Computed values

When an O atom (bonded to 2 Ga and 1 Zn; 3.07 Å from the defect) at interstitial H (charge -1; as a hydroxyl; nearest metals Ga at 2.4 Å, Ga at 2.5 Å, In at 3.1 Å, Ga at 3.3 Å and Ga at 3.3 Å) in amorphous multicomponent oxide with In, Ga and Zn cations in a mole ratio of 1:2:1 is calculated with DFT-r2SCAN (remark: not checked against measurements; a learned potential made the glass; metals trap two of the electrons, and in HSE06 such forms are almost never as stable as charge +1; includes a lasting rearrangement of the glass; without the cell's charged background, about 0.2 eV higher per unit of positive charge; with the core hole its sign may differ), the initial-state O 1s core-level binding energy shift relative to the O average in the defect-free film is -0.42 eV and the initial-state chemical shift of the O 1s XPS binding energy from the same atom's defect-free value is 0.05 eV.